* HF/Si(111):F, with each top-layer Si bonded to a single F, coverage 0.87 per nm², intact: CCSD(T)-corrected RPA+rSE//r2SCAN+rVV10 (remark: not checked against measurements; an idealized termination) adsorption energy (negative if bound) -0.07 eV
* W(CO)6 adsorbed on bare bixbyite-structured In2O3(111), coverage 0.56 per nm², intact: r2SCAN+rVV10 (remark: not checked against measurements; the gap nearly closes, so it's sensitive to the cell and method; a bond of the surface opens) adsorption energy (negative if bound) -1.14 eV
* BCl3 adsorbed on amorphous SiO2 with 2.1 OSiMe3 and 2.1 OH per nm², coverage 0.69 per nm², intact: r2SCAN+rVV10 (remark: not checked against measurements; distant slab atoms move, so it may depend on the cell's size; one small patch, and a learned potential made the glass; the surface is metastable, as it has a lower form; at best metastable, as a reacted form is lower in r2SCAN+rVV10) adsorption energy (negative if bound) -0.72 eV
* TiCl3* on Si-terminated C54-TiSi2(111) precovered with 13.2 Si*/nm², 1.36 nm² cell: rev-vdW-DF2 (remark: this method missed its lab check on clean surfaces; the search may have missed a lower arrangement of the layer) adsorption energy (negative if bound) -2.17 eV, change in adsorption energy from the clean surface (positive if weaker) -0.22 eV
* AlMe3 adsorbed on bare anatase TiO2(001), coverage 0.78 per nm², intact: rev-vdW-DF2//r2SCAN+rVV10 (remark: not checked against measurements; the real surface's reconstruction is left out; counts from the monomer, though the vapour can be largely dimers; at best metastable, as a reacted form is lower in r2SCAN+rVV10; a bond of the surface opens) adsorption energy (negative if bound) -2.12 eV
* SiH3I adsorbed on Si-terminated NiSi2(111): optB88-vdW//rev-vdW-DF2 (remark: the same calculation in rev-vdW-DF2 missed its lab check) adsorption energy (negative if bound) -0.46 eV, formation energy (against SiH4(g), HI(g) and H2(g)) -1.13 eV
* acetic acid adsorbed on β-Si3N4(0001) with 6.0 NH2 and 6.0 NH per nm², coverage 0.67 per nm², intact: r2SCAN+rVV10 (remark: not checked against measurements) adsorption energy (negative if bound) -0.76 eV
* SiHCl3 on Co/Si-terminated CoSi2(110): optB88-vdW//rev-vdW-DF2 (remark: the same calculation in rev-vdW-DF2 missed its lab check; some starts fell apart, so it may be short-lived) adsorption energy (negative if bound) -0.53 eV, formation energy (against HCl(g), SiH4(g) and H2(g)) -3.02 eV
* BuNH2 adsorbed on amorphous Al2O3 with 7.2 OH per nm², coverage 0.90 per nm², intact: RPBE-D3//r2SCAN+rVV10 (remark: not checked against measurements; one small patch, and a learned potential made the glass; the surface is metastable, as it has a lower form) adsorption energy (negative if bound) -1.61 eV
* CH3C(O)CHO adsorbed on Cu(111): r2SCAN+rVV10//rev-vdW-DF2 (remark: the same calculation in rev-vdW-DF2 missed its lab check) adsorption energy (negative if bound) -1.67 eV, formation energy (against CH4(g), H2O(g) and H2(g)) 3.93 eV
* Si(OEt)4 adsorbed on fluorinated monoclinic HfO2(-111), with 18.3 F per nm², coverage 0.76 per nm², intact: RPBE-D3//r2SCAN+rVV10 (remark: not checked against measurements; the surface is metastable, as it has a lower form; a bond of the surface opens) adsorption energy (negative if bound) -2.43 eV
* NH3 adsorbed on hydroxylated monoclinic ZrO2(-111), with 2.3 terminal OH, 2.3 bridging OH and 2.3 H2O per nm², coverage 0.75 per nm², intact: ωB97M-V//r2SCAN+rVV10 (remark: not checked against measurements) adsorption energy (negative if bound) -1.16 eV
* HI adsorbed on the F-precovered Al-terminated θ-CuAl2(001) surface (10.9 F atoms/nm²), 1.46 nm² cell: optB88-vdW//rev-vdW-DF2 (remark: the same calculation in rev-vdW-DF2 missed its lab check on clean surfaces; the surface itself rearranges; the layer rearranges into a lower form than its reference; the search may have missed a lower arrangement of the layer; may include a further rebuilding of the surface) adsorption energy (negative if bound) -0.01 eV
* Al(N(CH3)2)F2 adsorbed on Al/Ir-terminated IrAl(110): r2SCAN+rVV10//rev-vdW-DF2 (remark: the same calculation in rev-vdW-DF2 missed its lab check) adsorption energy (negative if bound) -2.90 eV, formation energy (against Al(s), CH4(g), NH3(g), HF(g) and H2(g)) -3.69 eV
* Zr(NEtMe)4 adsorbed on hydroxylated hexagonal La2O3(0001), with 10.0 OH per nm², coverage 0.83 per nm², intact: rev-vdW-DF2//r2SCAN+rVV10 (remark: not checked against measurements; one of several forms of this termination; the surface is metastable, as it has a lower form; a bond of the surface opens) adsorption energy (negative if bound) -1.50 eV
* atomic chlorine adsorbed on molybdenum (111): rev-vdW-DF2 (remark: this method missed its lab check) adsorption energy (negative if bound) -4.40 eV, formation energy (against HCl(g) and H2(g)) -2.13 eV